compound; system; theory; remark; result
clean Si(001)-2×1; "reaction SiHCl3(g) → SiHCl2* + Cl* (dissociative adsorption; the two halves go to the two atoms of one dimer) at whichever two nearby dimer atoms give the lowest path (bare Si and bare Si), 2.36 nm² cell"; transition-state theory on r2SCAN+rVV10; "this method missed its lab check on barriers; a barrierless path may exist"; "common logarithm of the rate constant in s⁻¹ for the adsorbed reactant to cross the barrier at 800 °C 11.2; common logarithm of the rate constant in s⁻¹ for the adsorbed reactant to cross the barrier at 1000 °C 11.3"
α-cristobalite SiO2(101) with 4.9 single silanols per nm²; "etch step (*NH)(*O)2SiF + HF(g) + H2O(g) → (*O)2SiF2···*NH2 + H2O(g) (HF adding across the Si-N back bond, with H2O as the proton's relay; NH in place of one of the site's O neighbours), 1.63 nm² cell"; transition-state theory on ωB97M-V//r2SCAN+rVV10 with a CCSD(T) cluster correction; r2SCAN+rVV10 missed its lab check on barriers; "lg(k/s⁻¹) at 25 °C, reactant already adsorbed -5.8; lg(k/s⁻¹) at 250 °C, reactant already adsorbed 1.6; lg(k/s⁻¹) at 600 °C, reactant already adsorbed 5.5"